Sb-doped 3C-SiC (F-43m) with 6.25% of the Si sites substituted (3.0×10²¹ cm⁻³), periodically repeated neutral dopants, lattice constants fixed at the undoped r2SCAN values, no SOC; TASK on r2SCAN geometries (remark: not checked against measurements); free-electron density normalized to the dopant density (n/N_dop) 1
the gas-phase dissociative ionization e⁻ + TiOBr → TiBr + O⁺ + 2 e⁻; B2GP-PLYP-D3(BJ)//ωB97X-D3(BJ) (remark: not checked against measurements); minimum energy thermochemically required for the reaction at 0 K 20.85 eV
CF3 adsorbed on TiN(111), with a full layer of NH in the places of the next N, coverage 1.08 per nm², intact; r2SCAN+rVV10 (remark: an idealized termination; a bond of the surface opens); Q_Bader(adsorbate), net 0.09 e; ΔΦ_ads 0.88 eV; magnitude of the net Hirshfeld spin moment on the adsorbate 0.00 μB
InGaZnO4 in P2/m, oxygen–zinc divacancy, ordered cation arrangement, most stable geometry at each charge q; HSEsol (remark: not checked against measurements); minimum principal component of the elastic dipole tensor, charge state +2, Fermi level at the valence band maximum (positive for expansion) -4.4 eV; middle eigenvalue of the elastic dipole tensor, charge state +2, EF at the valence band maximum (positive for lattice expansion) 4.2 eV; most positive principal value of the elastic dipole tensor for charge state +2, Fermi level pinned at the VBM (positive for an expansive defect) 10.1 eV
gas-phase dissociative ionization e⁻ + WCl5(OiPr) → WCl4(OiPr) + Cl⁺ + 2 e⁻; PBE0-D3(BJ)//ωB97X-D3(BJ) (remark: not checked against measurements); minimum energy thermochemically required for the reaction at 0 K 15.33 eV
La2O3 on HfO2 (both amorphous), model's 33 O atoms bonded to three Hf in the amorphous HfO2 in a stack; PBEsol on HSE06 geometries (remark: atoms' shifts narrowly missed their lab check; one small model of the interface; includes this model's interface dipole); average O 1s binding-energy shift in the initial-state approximation, referenced to the mean of the oxygen atoms inside the amorphous La2O3 0.82 eV; min. initial-state O 1s CLS (vs. a-La2O3 interior average) 0.41 eV; maximum O 1s binding-energy shift in the initial-state approximation, referenced to the mean in the amorphous La2O3 interior 1.41 eV
short-circuited CoAl/KNbO3/CoAl (001) heterostructure with Co-terminated CoAl and with KNbO3 in the tetragonal P4mm phase, 17 cation planes thick, ending in NbO2, CsCl-type CoAl strained to fit the film, abrupt single-domain model, at the interface that the polarization points toward; r2SCAN+rVV10 (remark: not checked against measurements); areal density of contacts between oxygen in the film and cobalt in the electrode 12.7 per nm²; d_min(O_film–Co_electrode) 1.90 angstrom; average O–Co contact length (O in the film, Co in the electrode) 1.90 angstrom; areal density of contacts between niobium in the film and cobalt in the electrode 25.4 per nm²; d_min(Nb_film–Co_electrode) 2.67 angstrom; average Nb–Co contact length (Nb in the film, Co in the electrode) 2.67 angstrom
4H-SiC in P63mc, O on C's site next to interstitial H, 4H polytype, charge +1, on the C site with 4 Si at 1.88 to 1.90 Å, atom: C with 4 Si at 1.88 to 1.93 Å, 3.1 Å from the defect; r2SCAN ΔSCF (remark: such values missed their lab check); C 1s XPS chemical shift vs. the equivalent site in the defect-free crystal 0.69 eV; C 1s BE shift referenced to the mean over C sites in the pristine host 0.66 eV; C 1s initial-state CLS vs. the equivalent site in defect-free bulk 0.76 eV; final-state contribution to the C 1s core-level shift relative to the same site in the perfect crystal -0.07 eV
decomposition of surface-bound CH3CCH2 to surface-bound CH3CCH and hydrogen adatom on W(110); r2SCAN+rVV10//rev-vdW-DF2 (remark: not checked against measurements); ΔE_rxn (species adsorbed separately) -1.57 eV
added oxygen atom in amorphous Ta36Si14N50, ensemble average over cells; r2SCAN (remark: not checked against measurements; one hop may have a higher saddle; the chain of hops may not join up in DFT; a cell of the glass isn't fully settled; leaves out a cell with no converged saddle; a learned potential made the glass); zero-point correction to the activation energy of permeation (from triplet O2 gas) 0.02 eV
m-HfO2, Os at the Hf position, M_tot = 1 μ_B at q = +3, M_tot = 2 μ_B at q = +2; HSE06 (remark: such values missed their lab check); PL band width W(0 K) for electron capture by the +3 state 0.50 eV
Cl-terminated Si(100)-(2×1), one Cl per surface dimer atom, reaction Cl* + B2H6 → H* + B2H5Cl, A = 1.18 nm², P = 10 Pa; transition-state theory on rev-vdW-DF2//r2SCAN+rVV10 (remark: this method missed its lab check on sticking probabilities); Arrhenius activation energy of the reaction from the adsorbed state at 250 °C 1.71 eV; log10 of the forward rate constant from the adsorbed state (s⁻¹) at 250 °C -5.3; log10 of the reverse rate constant in s⁻¹ at 250 °C -3.3; log10 of the reactive uptake coefficient at 250 °C -18.8
α-cristobalite SiO2(101) with 4.9 single silanols per nm², C atom (in C6H19N3Sb; bonded to 3 H and N; C-N 1.45 Å; one of 4 alike) of reacted Sb(NMe2)3 (turned into C6H19N3Sb (with H from the slab, on O)), coverage 0.61 per nm²; r2SCAN ΔSCF on r2SCAN+rVV10 geometries (remark: not checked against measurements; other products may be lower); initial-state part of the C 1s shift (relative to C bonded to 3 H and N in gaseous Sb(NMe2)3) 0.79 eV
amorphous Ta2O5, reaction Ta-O + HF → Ta-F + H-O of one molecule with one Ta-O bond, at one 2.07 Å bond picked as typical, with the attacked Ta bonded to 6 O, and the leaving O to 3 Ta at angles of 106° and 106° to the bond; r2SCAN+rVV10 (remark: this method missed its lab check on reaction energies; a learned potential made the glass; other bonds change too; the search is unsure in glasses with a metal; the attacked bond doesn't fully break); reaction free energy (25 °C, 1 bar of each gas) 0.92 eV; reaction free energy (400 °C, 1 bar of each gas) 1.51 eV; reaction free energy (900 °C, 1 bar of each gas) 2.29 eV
aqueous complexation reaction [Fe(C2H3N3)(H2O)5]3+ + C2H3N3 = [Fe(C2H3N3)2(H2O)4]3+ + H2O, ligand, in any protonation state: 1,2,4-triazole; ωB97M-V/SMD//B3LYP-D4 with no outer waters (remark: this method missed its lab check; the method's mean absolute error on like measurements is 8.1 log units); log10 of the stability constant at 25 °C 1.1; standard-state reaction Gibbs free energy (25 °C) -6.1 kJ/mol
Ir(111) with a quarter monolayer of O adsorbed at fcc hollows in a (2×2) pattern, surface Ir atom (bonded to 9 Ir, and to C of the adsorbate; 1.1 Å below the adsorbate-free surface's top heavy atom) beside intact adsorbed Pt(MeCp)Me3, areal coverage of 0.98 per square nanometer; PBEsol ΔSCF on r2SCAN+rVV10 geometries (remark: its lab check passed, but had no case like this); Ir 4f7/2 core-electron binding energy (CEBE) from EF on a scale anchored to one measured line 60.35 eV; Ir 4f7/2 core-level shift with respect to the substrate line -0.46 eV
wurtzite AlN, B at the Al position, lowest-energy structure taken separately for each charge; DD-r2SCAN (remark: not checked against measurements); lowest eigenvalue of the elastic dipole tensor in charge state 0 (positive for lattice expansion) -14.3 eV; second-largest principal component of the elastic dipole tensor for charge state 0 (positive if the defect expands the lattice) -14.3 eV; largest eigenvalue of the defect force-dipole tensor at charge 0 (positive when the defect expands the lattice) -12.8 eV
the gas-phase dissociative ionization e⁻ + MoCp(OMe)2 → MoCp(OMe) + OCH3⁺ (rearranged) + 2 e⁻; PBE0-D3(BJ)//ωB97X-D3(BJ) (remark: not checked against measurements); minimum energy thermochemically required for the reaction at 0 K 10.41 eV
removal of one nitrogen atom from an isolated CH2CN molecule to leave CH2C, parent molecule: cyanomethyl radical; ωB97M-V//ωB97X-D3(BJ) (remark: not checked against measurements); bond strength (BDE, 0 K) 6.38 eV
SiF3I adsorbate on the silicon-terminated (112) face of tetragonal-phase MoSi2; detailed balance with unit sticking on optB88-vdW//rev-vdW-DF2 (remark: the same calculation in rev-vdW-DF2 missed its lab check on binding energies); common logarithm of the desorption rate coefficient k_des in s⁻¹ at 200 °C 11.9; common logarithm of the desorption rate coefficient k_des in s⁻¹ at 300 °C 12.5; common logarithm of the desorption rate coefficient k_des in s⁻¹ at 400 °C 12.9
freestanding Hf0.5Zr0.5O2 membrane with (011) faces and 6 cation layers, derived from the polar oIII polymorph (Pca2_1), polar along c, Hf and Zr ordered in alternate layers, positive face with 3 adsorbed H2O minus 1 H⁺, negative face with 3 adsorbed H2O plus 1 H⁺, all per 37 Å²; r2SCAN+rVV10 (remark: not checked against measurements); average M–H2O bond length for H2O attached to 1 metal center at the P+ surface 2.20 angstrom; average Bader charge qB of H2O attached to 1 cation on the positively polarised face 0.00 e
bare Cu(111), one impact of a neutral 25 eV Ar atom, incident along the normal, on a line that passes 0.71 Å from Cu at the top and 1.90 Å from Cu at the top, slab at 0 K, depths below the host's highest atom, negative above it; r2SCAN molecular dynamics (remark: one trajectory, not a mean); potential energy change ΔV at 38 fs along the trajectory 7.18 eV; potential energy change ΔV at 52.6 fs along the trajectory 9.96 eV; potential energy change ΔV at 67.2 fs along the trajectory 8.82 eV; potential energy change ΔV at 80.5 fs along the trajectory 11.22 eV; potential energy change ΔV at 106.3 fs along the trajectory 12.59 eV; potential energy change ΔV at 119.2 fs along the trajectory 12.82 eV
WF6 on (2×1) Si0.5Ge0.5(100) with the dimer dangling bonds saturated by chlorine, one Cl per dimer atom, coverage 0.82 × 10¹⁴ cm⁻², molecular state; r2SCAN+rVV10 (remark: one random arrangement of the alloy); deformation energy of the surface 0.05 eV; ΔE_def of the adsorbate 0.00 eV; interaction energy between the deformed adsorbate and the deformed surface -0.33 eV; non-local dispersion part of the adsorption energy -0.26 eV
electron-impact dissociative attachment of SiOFBr gas forming SiFBr and O⁻; r2SCAN-D4//ωB97X-D3(BJ) (remark: not checked against measurements); minimum energy thermochemically required for the reaction at 0 K 4.07 eV
Mo adatom at a close-packed step on Mo(110) with Al at alternate step-edge sites; RPBE (remark: the adatom is metastable, as it's lower once it enters or rearranges the surface; the added element's arrangement is assumed); adsorption energy difference between the foot of the step and the terrace (step minus terrace, negative if the step is favored) -0.554 eV
adsorbate-free Co (0001) facet, Cl atom (in Cl2MoO; bonded to Mo, and to Co of the surface) of reacted MoOCl4 (split into Cl2MoO (on Co) and 2 × Cl (on Co)), areal coverage of 1.19 per square nanometer; RPBE ΔSCF on r2SCAN+rVV10 geometries (remark: its lab check passed, but had no case like this; other products may be lower); Cl 2p3/2 core-electron binding energy (CEBE) from EF on a scale anchored to one measured line 198.72 eV
C2H5_ads → C2H4_ads + H_ads on silicon-terminated tetragonal WSi2(112); r2SCAN+rVV10//rev-vdW-DF2 (remark: the same calculation in rev-vdW-DF2 missed its lab check); Ea from the adsorbed reactant 1.99 eV
reaction 31 NiCp2(g) + 12 SiCl4(g) + 55 H2(g) → Ni31Si12(s) + 62 CpH(g) + 48 HCl(g); r2SCAN+rVV10//rev-vdW-DF2 (remark: this method missed its lab check, putting depositions too far uphill); ΔEel for the reaction 0.75 eV; reaction Gibbs energy at 200 °C with all gaseous species at partial pressures of 1 bar -8.54 eV; reaction Gibbs energy at 300 °C with all gaseous species at partial pressures of 1 bar -11.39 eV; reaction Gibbs energy at 400 °C with all gaseous species at partial pressures of 1 bar -13.95 eV
wurtzite GaN, O at the N position paired with a Ga vacancy, charge +1, spin 3/2, about Cs symmetry, nucleus: O with 3 Ga at 1.91 to 1.92 Å, part of the defect, 3.57 Å from the atom with the most spin; HSE06 (remark: a state with opposed spins is lower; the ground state is unsure); smallest-magnitude principal value of the ¹⁷O hyperfine tensor -0.17 MHz; intermediate-magnitude principal value of the ¹⁷O hyperfine tensor -0.26 MHz; ¹⁷O HFC principal value Aii (greatest in magnitude) -2.28 MHz; core contribution to the ¹⁷O Fermi contact term 0.60 MHz
wurtzite-phase GaN (0001) layer between two grounded Zr-terminated ZrN (111) contacts, 8 cation planes thick, rock-salt ZrN strained to fit the film, abrupt single-domain model, at the interface that the polarization points away from; r2SCAN+rVV10 (remark: not checked against measurements); areal density of contacts between nitrogen in the film and zirconium in the electrode 34.2 per nm²; d_min(N_film–Zr_electrode) 2.50 angstrom; average N–Zr contact length (N in the film, Zr in the electrode) 2.51 angstrom; areal density of contacts between gallium in the film and zirconium in the electrode 34.2 per nm²; d_min(Ga_film–Zr_electrode) 3.06 angstrom; average Ga–Zr contact length (Ga in the film, Zr in the electrode) 3.07 angstrom
perovskite BaTiO3, (110) film at 0% biaxial strain, space group R3m, pseudocubic axes a ≤ b; LDA (remark: the same calculation in PBEsol on the r2SCAN+rVV10 structure missed its lab check); electronic dielectric constant along a 6.24; b-axis optical permittivity 6.24; clamped-ion dielectric constant in the c direction 6.24
SiO2 on Si(001) (model 3), Si vacancy (charge +1; spin moment 1 μB; 4.8 Å into the Si from the interface; nearest its centre are Si at 1.9 Å, Si at 2.0 Å and Si at 2.4 Å) in a stack; PBEsol on HSE06 geometries (remark: atoms' shifts narrowly missed their lab check; one small model of the interface); defect-induced Si 2p core-level binding-energy shift without final-state effects, for an individual atom 1.9 Å from the defect centre 1.02 eV; defect-induced Si 2p core-level binding-energy shift without final-state effects, for an individual atom 2.0 Å from the defect centre 0.78 eV; defect-induced Si 2p core-level binding-energy shift without final-state effects, for an individual atom 2.4 Å from the defect centre 0.36 eV; defect-induced Si 2p core-level binding-energy shift without final-state effects, for an individual atom 2.5 Å from the defect centre 0.72 eV; defect-induced Si 2p core-level binding-energy shift without final-state effects, for an individual atom 3.4 Å from the defect centre 0.59 eV; defect-induced Si 2p core-level binding-energy shift without final-state effects, for an individual atom 3.5 Å from the defect centre 0.50 eV